Simulation summary

When Sc2HfNbN4 [P2/m, monoclinic] is calculated with r2SCAN meta-GGA, the average Bader volume of Sc is 8.7 Å3, the average Bader volume of Hf is 10.6 Å3, the average Bader volume of Nb is 11.6 Å3 and the average Bader volume of N is 12.5 Å3.